Calculations on NH3 adsorbed on Ir(111) precovered with 1.2 (EtCp) per nm² (1.61 nm² cell) with optB88-vdW//rev-vdW-DF2 (remark: the same calculation in rev-vdW-DF2 missed its lab check on clean surfaces; the clean surface's cell may differ in width) yield an E_ads − E_ads(clean surface), positive if weaker of 0.26 eV.